DFT-r2SCAN gives silicon nitride (Si₃N₄) (P6₃/m) (β-Si3N4-type structure, in compression along [2-1-10], other stresses relaxed) (remark: the structure may change to another form before the highest stress; past the peak, where the crystal may have given way) a length of the most stretched Si–N bond at 26% compressive strain of 1.841 Å.